Computed values

Compound; Space group; System; Theory; Remark; Result
tetragonal TiAlNaSe4; No. 82; -; HSE06; -; formation energy -1.11 eV/atom
triclinic AlAgClBr3; No. 1; -; PBEsol; -; electron effective mass 0.37 m₀
orthorhombic Ta2TiGe6; No. 21; +1.6% uniaxial strain along [001]; PET-OMat-S (machine-learned potential); -; cell volume per atom 16.4 Å^3/atom
rhombohedral Ga4NiCo2Y; No. 166; -1.5% uniaxial strain along [0001]; MACE-MPA-0 (machine-learned potential); -; "strain-induced change in total energy 1.404 meV atom⁻¹; uniaxial stress (+ tensile, − compressive) -1.943 GPa"
alpha-silver gallium oxide; -; +1.6% uniaxial strain along [0001]; r2SCAN; -; electron effective mass 0.33 m₀
tetragonal In3NiSc4; No. 123; spins ferromagnetic; LDA; -; net spin moment 0.00 Bohr magnetons per atom
V5CrFe4; P4/mmm; -; TM; -; "electronic DOS in a window of about ±0.2 eV centered on the Fermi energy 0.959 states/eV per atom; maximum local spin moment 1.072 μ_B"
tetragonal InCu6Ge; No. 123; -; r2SCAN; -; cell volume per atom 13.1 Å^3/atom
monoclinic C5H4O3; No. 14; at 2 GPa; rVV10; doubtful; electron effective mass 2.62 m₀
orthorhombic AlAuAg; No. 65; -; r2SCAN; -; cell volume per atom 16.3 Å^3/atom
CH3N3O2Se; P-1; +1.6% biaxial strain in the (010) plane; r2SCAN+D3(BJ); -; "directionally averaged hole effective mass (harmonic mean) 3.766 m₀; strain-induced change in total energy 0.401 meV atom⁻¹; mean in-plane normal stress in the tension-positive convention 0.348 GPa"
NbV5; Cmmm; -0.5% biaxial strain in the (001) plane; PBEsol; -; cell volume per atom 13.7 Å^3/atom